Cu at the Mo(110)/TaN(0001) coincidence interface with Ta-terminated WC-type TaN, solute coverage 1 atom per 1.05 nm², 15:14 coincidence cell, 0.4° rotation, TaN strained 1.4% and -0.7% | RPBE (remark: the same calculation in r2SCAN missed its lab check; an idealized interface, with no sites tried inside the TaN) | Rice-Wang change in the work of separation per solute atom (negative if embrittling) (solute on the TaN fracture surface): -0.97 eV
Cl substituting for Si at the (113) twin boundary in C54 TiSi2, one solute atom per 0.72 nm², with a the shortest axis and c the longest | PBEsol (remark: not checked against measurements; the fracture surfaces are metastable) | Rice-Wang change in the work of separation per solute atom (negative if embrittling) (solute left where the cleavage finds it): -2.19 eV
Ag at the Σ5 (001) twist boundary in face-centred cubic Cu, solute coverage of one atom per 0.64 nm² | r2SCAN (remark: only its sign was checked against measurements) | Rice-Wang change in the work of separation per solute atom (negative if embrittling) (solute at its most stable site on either fracture surface): -0.22 eV | change in the work of separation per area (solute at its most stable site on either fracture surface): -0.06 J/m²
Cu at a Co site of the [001] Σ5 (310) symmetric tilt grain boundary in C1 (CaF2-type) CoSi2, solute coverage of one atom per 0.89 nm² | PBEsol (remark: not checked against measurements; the fracture surfaces are metastable) | Rice-Wang change in the work of separation per solute atom (negative if embrittling) (solute left where the cleavage finds it): -0.51 eV